Calculated properties

| Crystal | Symmetry | Case | Method | Remark | Electronic density of states near the Fermi level (within about 0.4 eV) [states/eV per atom] |
|---|---|---|---|---|---|
| ordered Sn0.25Si0.25Ge0.5 | #156 | Sb_Sn defect, doped with 25% antimony | PBE | doubtful | 0.237 |